Simulation summary

crystal & symmetry & system & theory & remark & result \\
\hline
trigonal BeSeTe$_2$Zn$_2$ & P3m1 & - & DFT-HSE06 & - & cell volume per atom 24.8 A^3/atom \\
tetragonal AsGa$_4$NP$_2$ & I$\bar{4}$2m & under +1.8% shear between [110] and [001] & DFT-HSE06 & - & calculated E$_{gap}$ 1.48 eV \\
monoclinic ScNbO$_4$ (scandium niobium oxide) & C2/m & - & mBEEF & - & m$_e$* 1.09 m0 \\
rhombohedral ZnIrF$_6$ (zinc iridium fluoride) & R$\bar{3}$ & - & WC & - & calculated E$_{gap}$ 0.00 eV \\
Rb4SSe & R-3m & - & BLYP+D3 & doubtful: it includes the strain energy of another functional's geometry & E$_f$ -1.41 eV per atom \\
rhombohedral GeSi$_2$Sn$_2$ & R$\bar{3}$m & biaxially strained by -0.8% in the (0001) plane & PET-MAD-S 1.6 (machine-learned potential) & - & lowest zone-center optical phonon frequency (negative if imaginary) 31.46 cm^-1 \\
YLi₂RbCl₆ & No. 148 & at p = 4 GPa & DFT-PBEsol & without LO-TO splitting & highest Γ-point phonon frequency 365 cm^-1 \\
Hf2TiSnS4Se4 & C2/m & - & r2SCAN+D3(BJ) & - & density of states N(E) averaged over approximately E$_F$ ± 0.4 eV 0.131 states/eV per atom; largest normal-mode wavenumber at the simulation cell's Brillouin-zone center 343.5 cm^-1 \\
triclinic CdHgMgSeTe$_2$ & P1 & - & PET-OMat-S (machine-learned potential) & - & cell volume per atom 33.3 A^3/atom \\
ZrTaZn & Imma & - & DFT-HSE06 & - & cell volume per atom 18.8 A^3/atom \\
PdNO2Br6 & Cmmm & at 1.5 GPa & DFT-r2SCAN & - & density of states N(E) averaged over approximately E$_F$ ± 0.2 eV 0.735 states/eV per atom \\
MgAg2SnS4 & I-4 & - & DFT (LDA) & - & E$_f$ -0.62 eV per atom \\
monoclinic GeSi$_6$Sn & Pm & - & DFT (LDA) & - & cell volume per atom 21.2 A^3/atom \\
orthorhombic S$_2$Se$_2$TeZn$_5$ & Imm2 & - & DFT-r2SCAN & - & E$_f$ -0.82 eV per atom \\
trigonal Al$_2$Ga$_2$PSb$_3$ & P3m1 & - & DFT-PBEsol & - & cell volume per atom 26.5 A^3/atom \\
orthorhombic Sc$_2$Se$_3$ (scandium selenide) & Immm & -0.5% strain applied along the [010] axis & DFT-PBEsol & - & lowest zone-center optical phonon frequency (negative if imaginary) 70.47 cm^-1 \\
RbTaSI₂Cl₂ & C2, monoclinic & - & DFT-PBEsol & - & static relative permittivity 7.8 \\
cubic CdZnSc$_4$O$_8$ (cadmium zinc scandium oxide) & F$\bar{4}$3m & - & DFT (LDA) & - & E$_f$ -3.19 eV per atom \\
orthorhombic Ag$_3$LiS$_2$Se$_2$Ti & Cmm2 & - & r2SCAN+D3(BJ)-ATM & - & harmonic average of the effective mass of holes over crystal directions 0.623 m0; largest normal-mode wavenumber at the simulation cell's Brillouin-zone center 356.8 cm^-1 \\
CdZn3Se2Te2 & R3m & +2.25% uniaxial strain along [11-20] & DFT-PBEsol & - & energy difference ΔE with respect to the unstrained lattice 2.282 meV atom⁻¹; longitudinal stress in uniaxial tension (+) or compression (−) 1.230 GPa \\
rhombohedral La$_6$MoSe$_{12}$ (lanthanum molybdenum selenide) & R$\bar{3}$ & - & PET-OMAD-S (machine-learned potential) & - & isotropic shear modulus μ (Hill approximation) 12.68 GPa; Young's modulus (Voigt–Reuss–Hill average) 33.60 GPa; elastic stiffness constant C$_{11}$ 56.73 GPa; elastic stiffness constant C$_{12}$ 30.97 GPa; elastic stiffness constant C$_{13}$ 20.60 GPa; elastic stiffness constant C$_{33}$ 38.95 GPa \\
L21 AlNi$_2$Ta & - & - & RPA@PBEsol & doubtful: it includes the strain energy of another functional's geometry & E$_f$ -0.42 eV per atom \\
tetragonal FePtSi$_2$ (iron platinum silicide) & P4/mmm & - & DFT-HSE06 & - & density of states N(E) averaged over approximately E$_F$ ± 0.2 eV 0.204 states/eV per atom; DOS spin polarization near E$_F$ 12.77 %; highest spin moment of any atom 2.144 μB \\
monoclinic Pb$_5$S$_2$SeTe$_2$ & C2/m & - & WC & doubtful: it includes the strain energy of another functional's geometry & E$_f$ -0.51 eV per atom \\